Calculated properties

an O vacancy near the interface of SiO2 on the polar faces of 4H-SiC (5.2 Å into the amorphous SiO2 from interface 1, the Si face, (0001), of 4H-SiC against SiO2, total charge 0, reaction: Si-Si + a free H atom → Si• + H-Si, or a bridge of H) was studied in LC-ωPBE (remark: one path at one site in one model; the climb out of an intermediate well exceeds this barrier; more than one step, with one saddle converged; not checked against measurements), where its energy barrier from the initial state to the transition state equals 0.08 eV. AlSb (F-43m) at a substitutional Si doping level of 5.4×10²⁰ cm⁻³ (Sb-site dopant fraction x = 3.12%) (neutral dopants in a periodic supercell, lattice constants fixed at the undoped r2SCAN+rVV10 values, without SOC) was studied in r²SCAN (remark: not checked against measurements), where its hole–dopant scattering potential (rms matrix element × cell volume) for states 0.51 Å⁻¹ apart and 0.21 eV from the band edge equals 30 eV Å³. Within DD-PBE0 on HSE06 geometries, Bi on Si's site next to interstitial Si in diamond cubic Si in Fd-3m (charge 0, spin 1/2, about Cs symmetry, nucleus: Si with 4 Si at 2.33 to 2.37 Å, 5.27 Å from the atom with the most spin, mean of 2 alike) is found to have a ∫(ρ↑ − ρ↓) dV over the atom's Voronoi cell of 0.014 electrons. Ni(CH2CHCH)* → Ni* + CH2CHCH* on the Al-terminated (100) surface of NiAl was studied in RPBE//rev-vdW-DF2 (remark: this method puts whole depositions too far uphill), where its ΔE_rxn (species adsorbed separately) equals -0.01 eV. Within TASK on r2SCAN+rVV10 geometries, 2H-MoS2 (P63/mmc) with O on 6.25% of the S sites (2.3×10²¹ cm⁻³) (bulk layered crystal, periodic array of neutral dopants, at the undoped r2SCAN+rVV10 lattice, no spin-orbit coupling) (remark: not checked against measurements) is found to have a number of free charge carriers in the host bands per impurity atom of 0.00. the reaction SiH3CH3* → CH3* + SiH3* on Si-terminated tetragonal WSi2(112) precovered with 16.9 F per nm² (1.24 nm² cell) was studied in harmonic transition-state theory on rev-vdW-DF2 (remark: this method missed its lab check on clean surfaces' barriers; the surface itself rearranges; the layer rearranges into a lower form than its reference; the layer has a lower arrangement that the search missed; the barrier may be too high, as the path starts above the reactants' lowest state; counts from the reactant's rearranged layer; the top may be too high, as its layer is in a higher form than the reactant's; may include a further rebuilding of the surface; only an estimate, as no saddle converged), where its log10 of the rate constant of the forward reaction in s⁻¹ at 200 °C equals -50.7, its log10 of the rate constant of the forward reaction in s⁻¹ at 300 °C equals -40.0 and its log10 of the rate constant of the forward reaction in s⁻¹ at 400 °C equals -32.4. Within LAK with a full core hole on r2SCAN geometries, an O atom (neighbours Ga at 1.84 Å (which has 5 O), In at 2.03 Å (5 O), In at 2.15 Å (6 O)) in In-Ga-Zn oxide (amorphous, 3:2:1 metal atomic ratio) (pristine structure from quench run 4, 1 eV line broadening, absolute energy scale set by the measured peak of ZnO) (remark: not checked against measurements; a learned potential made the glass) is found to have an O K-edge XAS peak cross-section (1st of 2 peaks) of 0.79 Mb and an O K-edge XAS intensity at the top of peak 2 of 2 (as a cross section) of 1.15 Mb. Within rev-vdW-DF2, CH3CH(CH2)NC(CH2)NCH(CH3)CH3 on the Ni/Si-terminated NiSi(010) surface (b < a < c setting) (remark: this method missed its lab check; the surface itself rearranges) is found to have a reaction energy to form it from the gases CH4, NH3 and H2 of 4.63 eV. Hf(NEtMe)4 adsorbed on bare In0.5Ga0.5As(110) (coverage 0.51 × 10¹⁴ cm⁻², molecular state) was studied in r2SCAN+rVV10 (remark: the alloy is an ordered stand-in), where its adsorbate net charge from Bader analysis equals 0.09 e and its vacuum level shift upon adsorption equals -0.97 eV. gaseous WH (name: tungsten monohydride) was studied in binary-encounter-Bethe (BEB) theory on G0W0 levels//ωB97X-D3(BJ) (remark: not checked against measurements), where its k_ion (Maxwellian electrons, kBT = 2 eV) equals 1e-15 m³/s, its k_ion (Maxwellian electrons, kBT = 3 eV) equals 5.5e-15 m³/s, its k_ion (Maxwellian electrons, kBT = 5 eV) equals 2.4e-14 m³/s and its k_ion (Maxwellian electrons, kBT = 10 eV) equals 8.6e-14 m³/s. La_Hf-C_O in monoclinic HfO2 (oxygen site having 4 hafnium neighbours, mean distance 2.20 Å, excess of spin-up over spin-down worth 1 μB at charge -2 and 0 μB at charge -3, charge -3 relaxed to a metastable form) was studied in HISS (remark: the pair isn't bound at some charges; such values missed their lab check), where its spectral width of the emission at T = 0 K (e⁻ capture, initial q = -2) equals 0.48 eV. Within HSE06, K_As in As2Se3 in C2/m (Wyckoff letter i, multiplicity 4, bonded to 3 Se, mean bond length 2.47 Å) (remark: this method missed its lab check) is found to have a charge-state transition level (0/−2) referenced to the VBM of 0.28 eV and a charge-state transition level (0/−2) under the CBM of 0.74 eV.